Calculated properties

* orthorhombic Hf0.5Zr0.5O2(100) on amorphous SiO2, added Al atom (bonded to 5 O at 1.72 to 1.95 Å; 0.2 Å into the amorphous SiO2 from the interface) at an O vacancy with 2 Al in place of Zr and Hf beside it (charge -2; 0.8 Å into the orthorhombic Hf0.5Zr0.5O2 from the interface) in a stack: hybrid DFT (HSE06) (remark: one small model of the interface; the alloy is an ordered stand-in; includes a wider rearrangement of the stack; atoms move off their sites) ground-state IAO charge of Al 1.26 e
* the reaction NiCl2* → NiCl* + Cl* on Ni-terminated δ-Ni2Si(100) (axes b < a < c) precovered with 5.7 I per nm², 1.05 nm² cell: rev-vdW-DF2 (remark: the barrier may be too low, as DFT didn't follow the whole path) TS Ni···Cl distance (bond cleavage) 3.37 angstrom, modulus of the imaginary harmonic frequency of the transition structure on a rigid slab 50 cm^-1, total net Bader charge of the adsorbed species in the TS geometry -0.95 e, ΔZPE‡ (forward) 0.00 eV
* amorphous gallium-zinc oxide (1:1 Ga:Zn), O atom (bonded to 3 Ga; 3.53 Å from the defect) at an O vacancy (charge +2; the missing O was bonded to 2 Ga and 1 Zn; nearest metals Ga at 2.7 Å, Ga at 3.2 Å, Ga at 3.3 Å, Zn at 3.4 Å and Ga at 3.5 Å): DFT (r2SCAN) (remark: not checked against measurements; a learned potential made the glass; includes a lasting rearrangement of the glass; without the cell's charged background, about 0.2 eV higher per unit of positive charge; with the core hole its sign may differ) ΔEB(O 1s, initial state) with respect to the pristine-film O average 0.43 eV, initial-state contribution to the O 1s binding energy shift, referenced to the same atom with no defect present 0.04 eV
* CF2 adsorbed on the α-quartz SiO2(0001) surface bearing 9.7 F atoms per nm², coverage 0.70 per nm², reacted: CF3 (with F from the surface, on Si): r²SCAN+rVV10 (remark: not checked against measurements; other products may be lower) reactive adsorption energy relative to the gas-phase molecule (negative = exothermic) -0.84 eV
* h-BN [P63/mmc], Mg on B's site next to O on N's site, at the measured lattice, charge -1, spin 1/2, about Cs symmetry, nucleus: N with 3 B at 1.43 to 1.45 Å, 4.11 Å from the atom with the most spin, mean of 2 alike: hybrid DFT (HSE06) ¹⁴N Fermi contact hyperfine constant 0.65 MHz, axial part b of the ¹⁴N hyperfine interaction (A∥ = a_iso + 2b) 0.13 MHz, ¹⁴N nuclear quadrupole coupling constant 0.20 MHz, EFG asymmetry (Vxx − Vyy)/Vzz 0.44, net spin within the atom's Voronoi cell 0.001 electrons
* NH3-assisted hydrolysis of the Ge–Si bond in the SiGe cluster model Ge(OH)3-SiH3 in aqueous solution, associative pathway, 3 additional explicit waters, etchant concentration 1 mol/L: B3LYP-D4/C-PCM (remark: this method missed its lab check; ωB97M-V's barriers for Ge and SiGe are far above those from measured etch rates) rise in G at 25 °C evaluated between the same two points as the ωB97M-V barrier 135.5 kJ mol⁻¹
* AlN(10-10) with NH2 on every surface Al and H on every surface N, one per atom, reaction N-H* + N-AlCl2* → (N)2AlCl* + HCl (later ligand exchange; following N-H* + AlCl3 → N-AlCl2* + HCl; the grafted Al is bonded to one N and two NH2 of the surface), cell cross-section 0.93 nm² parallel to the surface: HSE06-D3(BJ)//r²SCAN+rVV10 (remark: r2SCAN+rVV10 missed its lab check on barriers; may be largely strain; other bonds change too; the path ends above the lowest product, and the step's own rise may be far lower; the saddle may be that of another motion) Ea,overall incl. desorption (largest energy increase from any state to a later one) 3.25 eV
* gas-phase ligand exchange Pt(acac)2 + AlI3 → Pt(acac)I + Al(acac)I2, acac: acetylacetonate: PBE0-D3(BJ)//ωB97X-D3(BJ) (remark: not checked against measurements) molar reaction enthalpy ΔrH at T = 298 K -55.0 kJ mol⁻¹
* ferroelectric o-phase (Pca21) Hf0.5Zr0.5O2 (001) layer between two grounded N-terminated TiN (111) contacts, 8 cation planes thick, ordered alloy, rock-salt TiN strained to fit the film, abrupt single-domain model, polarization counted from cubic fluorite, with 1/2 O added and 1/2 H added for each outermost cation at its top interface, at the bottom electrode: LDA on r²SCAN+rVV10 geometries (remark: the same calculation in r2SCAN+rVV10 missed its lab check; an electrode reconstructed; includes any change in the interface's bonding) ΔφBn on switching P from pointing toward the electrode to pointing away from it -2.08 eV
* clean Ru(0001), C atom (bonded to 3 H and O; one of 3 alike) of intact adsorbed Si(nPr)(OMe)3, surface concentration Γ = 0.63 nm⁻²: r²SCAN+rVV10 internuclear distance of the carbon-hydrogen bond 1.09 angstrom, internuclear distance of the carbon-oxygen bond 1.45 angstrom, Δz above the uppermost heavy atom of the adsorbate-free surface 3.0 angstrom
* Bi_6 on clean Si(100)-p(2×2) with buckled dimers, unreacted with the surface: r²SCAN+rVV10 (remark: this method missed its lab check) E_upright/heaped − E_flat 0.73 eV
* HfSSe (S-Hf-Se from the top) on HfS2 in the AbC AbC stacking, sites labeled bottom to top, uppercase for anions and lowercase for cations, strained to the same lattice parameter: rev-vdW-DF2 (remark: not checked against measurements) potential step ΔV (upper minus lower vacuum) -7.3 mV, interlayer C-mode frequency (rigid-layer approximation) 16.8 cm^-1, ω_LBM (rigid layers) 31.5 cm^-1